First-principles data

ordered Rb3Ta0.5Nb0.5Se3Te in Cm | sX-LDA | calculated Eg 2.1 eV